{"formula": "Ni3Si (trinickel silicide)", "sg": "Pm-3m, No. 221", "case": "one P atom captured by the Si monovacancy, P adjacent to 12 Ni", "xc": "PBEsol on rescaled r2SCAN geometries", "remark": "not checked against measurements; the small cell strains the interstitial, raising its energy", "binding energy Eb between the vacancy and the P interstitial (zero-point vibrations omitted, positive if binding is favourable) [eV]": 6.29, "P–vacancy binding energy (relative to interstitial P, positive for attraction, with r2SCAN ZPE correction) [eV]": 6.33}